Simulation summary

## interstitial O at the asymmetric 52.2° grain boundary (3 -4 0)/(2 -11 10) (Σ75) in CsCl-type RuAl, site ranked 115 of 127 from the most stable by a learned potential, 0.75 solute atoms per nm²
r²SCAN results
remark: not checked against measurements
segregation energy from its most stable site in bulk RuAl (negative if bound): 0.47 eV